Simulation summary

ZrCd2 (space group I41/amd) | DFT-r2SCAN | enthalpy of formation: -0.11 eV atom⁻¹